amorphous Ge34Sb13Te23Se30 | r2SCAN with HSE06's shift (remark: a learned potential made the glass; this method failed a lab check: Tauc gap, between like materials) | calculated Tauc gap 0.868 eV
amorphous Ge28Si8Sb12Te52 | r2SCAN with HSE06's shift (remark: a learned potential made the glass) | refractive index at 1550 nm 4.312
amorphous 53.8In2O3·46.2HfO2 | r2SCAN with HSE06's shift (remark: a learned potential made the glass) | refractive index at 633 nm 2.078
amorphous Ge18Sb13Te18Se51 | r2SCAN with HSE06's shift (remark: a learned potential made the glass) | refractive index at 1550 nm 2.975
amorphous Zr0.5Hf0.27Al0.18Sr0.05O1.09N0.513 | r2SCAN+rVV10 (remark: a learned potential made the glass) | density 6.399 g/cm³ | Young's modulus 151 GPa | mean coordination of the cations 5.89 | mean bond length 2.141 Å | formation energy -2.91 eV/atom
amorphous Hf0.68La0.32O1.038N0.535 | r2SCAN with HSE06's shift (remark: a learned potential made the glass) | calculated Tauc gap 3.65 eV | refractive index at 633 nm 2.307
amorphous As45Te37Se18 | r2SCAN with HSE06's shift (remark: a learned potential made the glass; this method failed a lab check: Tauc gap, between like materials) | calculated Tauc gap 0.877 eV
amorphous Ge40Te49.2Se10.8 | r2SCAN+D3 (remark: a learned potential made the glass) | calculated gap without tail states 1.03 eV
amorphous Si60Sr40 oxide | r²SCAN (remark: a learned potential made the glass) | static dielectric constant 8.71
amorphous Al84Hf11Ba5 oxynitride with 13% N | r2SCAN+rVV10 (remark: a learned potential made the glass) | density 4.198 g/cm³ | Young's modulus 157 GPa | mean coordination of the cations 4.81 | mean bond length 1.950 Å | formation energy -3.02 eV/atom
amorphous N50Si42O8 at 2.878 g/cm³ | r²SCAN (remark: a learned potential made the glass) | static dielectric constant 8.24
amorphous 61La2O3·39Al2O3 | r2SCAN with HSE06's shift (remark: a learned potential made the glass) | calculated Tauc gap 5.33 eV | refractive index at 633 nm 1.938